First-principles data

At the N12 level, MnZn3Se4 [P-42m] (remark: doubtful) shows a reciprocal of the direction-averaged inverse hole effective mass of 0.526 mₑ. At the PBEsol level, InAl5GaP4Sb3 [Cm] shows a reciprocal of the direction-averaged inverse hole effective mass of 0.320 mₑ, a polycrystalline shear modulus in the Voigt-Reuss-Hill approximation of 35.46 GPa, an aggregate Young's modulus Y (VRH) of 90.16 GPa, a highest phonon frequency at q = 0 for the cell used in the calculation of 422.4 1/cm, an E_mix (ref. InGa6P4Sb3 and InAl6P4Sb3, both Cm) of 6.514 meV atom⁻¹ and a ν (Hill average) of 0.271. According to r²SCAN, orthorhombic Cd3Zn2Se2S2Te [Imm2, No. 44] has a reciprocal of the direction-averaged inverse hole effective mass of 0.551 mₑ, a highest phonon frequency at q = 0 for the cell used in the calculation of 310.7 1/cm and an E_mix (ref. Cd3Zn2Se4Te and Cd3Zn2S4Te, both Imm2) of -1.705 meV atom⁻¹. According to PBEsol, SnPtO4 [P2/m] has a reciprocal of the direction-averaged inverse hole effective mass of 1.930 mₑ, a polycrystalline shear modulus in the Voigt-Reuss-Hill approximation of 89.81 GPa, an aggregate Young's modulus Y (VRH) of 233.4 GPa, a ν (Hill average) of 0.299 and an aggregate compressional wave velocity V_P of 5.866 km s⁻¹. At the r²SCAN+D3(BJ)-ATM level, Sr6Te5Se [C2/m] shows a reciprocal of the direction-averaged inverse hole effective mass of 0.395 mₑ. According to WC, rhombohedral CuCNSe [R3m, No. 160] has a reciprocal of the direction-averaged inverse hole effective mass of 0.530 mₑ. At the TM level, PoAlGaS4 [I-4] shows a reciprocal of the direction-averaged inverse hole effective mass of 0.741 mₑ. According to PBEsol, rhombohedral LiCdP [R-3m, No. 166] (remark: doubtful: two programs disagree under PBEsol) has a reciprocal of the direction-averaged inverse hole effective mass of 0.298 mₑ.